Simulation summary

[a mean-field microkinetic model on RPBE//rev-vdW-DF2 (worse than guessing on published processes)] Ir(acac)(CO)2/N2O thermal ALD process for Ir on Ir(111), doses: 10 Pa for 2 s then 100 Pa for 10 s, with 5 s purges, acac: acetylacetonate (remark: this model missed its lab check; the model has no sink for the precursor's carbon, so any that stays limits growth; no growth of Ir, with solid C favoured; that may be false, as this functional puts deposition too far uphill): net per-cycle Ir growth at 100 °C = 0.00 atoms/nm²
[a mean-field microkinetic model on rev-vdW-DF2 (worse than guessing on published processes)] thermal ALD of IrSi on Si-terminated IrSi(011) (axes b < a < c) from Ir(EtCp)(cod), then SiHCl3, then H2, doses: 10 Pa for 2 s then 100 Pa for 10 s then 100 Pa for 10 s, with 5 s purges, cod: 1,5-cyclooctadiene (remark: this model missed its lab check; growth from the precursor alone may be false; the model has no sink for the precursor's carbon, so any that stays limits growth; some by-products' volatility is assumed; no growth of IrSi, with solid SiC favoured; that may be false, as this functional puts deposition too far uphill; not yet steady): net per-cycle Ir growth at 200 °C = 0.00 atoms/nm², net per-cycle Si growth at 200 °C = 0.011 atoms/nm²